Calculated properties

In$_{7}$OsV$_{8}$O$_{32}$ (space group C2/m, #12) / DFT-r2SCAN / formation enthalpy -2.2 eV/atom